DFT results

HgZn₂S₃ (Fdd2) | r²SCAN+rVV10 with the gap of HSE06, with independent particles | maximum principal long-wavelength index of refraction 2.47 | Wemple–DiDomenico oscillator energy 5.5 eV
Sr2LaTa3O11 (Immm) | r²SCAN with the gap of HSE06, with independent particles | maximum principal long-wavelength index of refraction 2.03 | Wemple–DiDomenico oscillator energy 9.0 eV
K2Pb2Ti2O7 (P-3) | r²SCAN with the gap of HSE06, with independent particles | maximum principal long-wavelength index of refraction 1.96 | Wemple–DiDomenico oscillator energy 7.5 eV
aluminum monosulfide (R3m) | r²SCAN with the gap of HSE06, with independent particles | maximum principal long-wavelength index of refraction 2.44 | Wemple–DiDomenico oscillator energy 5.7 eV
RbCdGeAs₂ (P1̄) | r²SCAN+rVV10 with the gap of HSE06, with independent particles | maximum principal long-wavelength index of refraction 3.16 | Wemple–DiDomenico oscillator energy 3.7 eV
alpha-quartz silica (P3₂21) | r²SCAN with the gap of HSE06, with independent particles | maximum principal long-wavelength index of refraction 1.52 | Wemple–DiDomenico oscillator energy 15.3 eV
Mg₂CdO₃ (P3̄m1) | r²SCAN with the gap of HSE06, with independent particles | maximum principal long-wavelength index of refraction 1.93 | Wemple–DiDomenico oscillator energy 8.6 eV
Li₄Ca₃Ge₂N₆ (C2/m) | r²SCAN with the gap of HSE06, with independent particles | maximum principal long-wavelength index of refraction 2.19 | Wemple–DiDomenico oscillator energy 7.5 eV
bixbyite yttrium oxide | r²SCAN with the gap of HSE06, with independent particles | maximum principal long-wavelength index of refraction 1.89 | Wemple–DiDomenico oscillator energy 10.5 eV
double perovskite barium magnesium tungstate | r²SCAN with the gap of HSE06, with independent particles | maximum principal long-wavelength index of refraction 2.08 | Wemple–DiDomenico oscillator energy 8.6 eV
Mg₂Ge₃O₈ (P4₃32) | r²SCAN with the gap of HSE06, with independent particles | maximum principal long-wavelength index of refraction 1.76 | Wemple–DiDomenico oscillator energy 11.9 eV
Sr₂InTaO₆ (I4/m) | r²SCAN with the gap of HSE06, with independent particles | maximum principal long-wavelength index of refraction 1.98 | Wemple–DiDomenico oscillator energy 9.9 eV
CaBi₂Te₄ (R3̄m) | r²SCAN with the gap of HSE06, with independent particles | maximum principal long-wavelength index of refraction 3.66 | Wemple–DiDomenico oscillator energy 3.1 eV
defect chalcopyrite zinc gallium telluride | r²SCAN+rVV10 with the gap of HSE06, with independent particles | maximum principal long-wavelength index of refraction 2.97 | Wemple–DiDomenico oscillator energy 4.3 eV
CaLaAlO₄ (Cmcm) | r²SCAN with the gap of HSE06, with independent particles | maximum principal long-wavelength index of refraction 1.96 | Wemple–DiDomenico oscillator energy 10.6 eV
geikielite (magnesium titanate) (R3̄), gap: own | r²SCAN, with independent particles | maximum principal long-wavelength index of refraction 2.24 | Wemple–DiDomenico oscillator energy 6.8 eV
AgInGeSe4 (I-4) | r²SCAN with the gap of HSE06, with independent particles | maximum principal long-wavelength index of refraction 2.73 | Wemple–DiDomenico oscillator energy 4.5 eV
Sr3CdO4 (Pm-3m) | r²SCAN with the gap of HSE06, with independent particles | maximum principal long-wavelength index of refraction 2.01 | Wemple–DiDomenico oscillator energy 6.6 eV
strontium pyrotantalate (Cmcm) | r²SCAN with the gap of HSE06, with independent particles | maximum principal long-wavelength index of refraction 2.02 | Wemple–DiDomenico oscillator energy 9.1 eV
Sr3Sn2O7 (Cmcm), gap: own | r²SCAN, with independent particles | maximum principal long-wavelength index of refraction 1.95 | Wemple–DiDomenico oscillator energy 8.5 eV
CaMgGeO₄ olivine | r²SCAN with the gap of HSE06, with independent particles | maximum principal long-wavelength index of refraction 1.73 | Wemple–DiDomenico oscillator energy 11.3 eV
rhombohedral zinc germanate | r²SCAN with the gap of HSE06, with independent particles | maximum principal long-wavelength index of refraction 1.76 | Wemple–DiDomenico oscillator energy 9.7 eV
In₄Sb₂S₉ (P3̄c1) | r²SCAN with the gap of HSE06, with independent particles | maximum principal long-wavelength index of refraction 3.14 | Wemple–DiDomenico oscillator energy 3.6 eV
Pb₂TiO(AsO₄)₂ (P2₁/c) | r²SCAN with the gap of HSE06, with independent particles | maximum principal long-wavelength index of refraction 2.08 | Wemple–DiDomenico oscillator energy 8.2 eV